AlSb, P replacing Sb, neutral | r2SCAN + T-matrix (remark: not checked against measurements) | lowest phonon scattering resonance frequency (sharp or broad) from phase-shift analysis 3.2 THz
GaN, Cd replacing Ga, charge -1 | PBEsol (partly with r2SCAN force constants) + T-matrix (remark: not checked against measurements; the defect's scattering is probably a little low; a charged defect's resonance can depend on the cell's size) | lowest phonon scattering resonance frequency (sharp or broad) from phase-shift analysis 3.1 THz